According to r2SCAN ΔSCF on HSE06 geometries, an O atom (bonded to 4 Al at 1.80 to 2.07 Å; 4.6 Å into the amorphous Al2O3 from the interface) in a stack of amorphous InGa3Zn2O8 with an amorphous Al2O3 overlayer (remark: atoms' shifts narrowly missed their lab check; one small model of the interface) has a ΔBE(O 1s) vs. the amorphous Al2O3 interior mean of 0.44 eV.

At the PBEsol ΔSCF on HSE06 geometries level, an O atom (bonded to 3 Al at 1.79 to 1.85 Å; 2.3 Å from the defect's centre; 2.7 Å into the amorphous Al2O3 from the interface) at an O vacancy (charge +2; 2.8 Å into the amorphous Al2O3 from the interface) in a stack of Al2O3 on (001) silicon (remark: atoms' shifts narrowly missed their lab check; one small model of the interface; includes a wider rearrangement of the stack) shows an O 1s binding energy shift relative to the average inside the defect-free amorphous Al2O3 of 1.10 eV, an initial-state term of the O 1s XPS chemical shift, measured from the mean peak position within the amorphous Al2O3 layer of the model without the defect of 1.27 eV and a final-state relaxation component of the oxygen 1s photoemission shift from the average line inside the amorphous Al2O3 before the defect is introduced of -0.17 eV.